First-principles data

TASK run on extra O atom at an interstitial site near the amorphous Al₂O₃/amorphous SiO₂ interface, 0.5 Å deep in a-Al₂O₃ from interface 2, 1 O + 1 Si bonded in charge state +1, 1 Al + 1 Si bonded in charge state -2 (remark: one site in one model; the glass itself may hold the carrier; the defect moves or rebonds away from this site; the same calculation in HSE06 missed its lab check) finished: (0/-1) charge transition level above the VBM of amorphous Al₂O₃ = 0.91 eV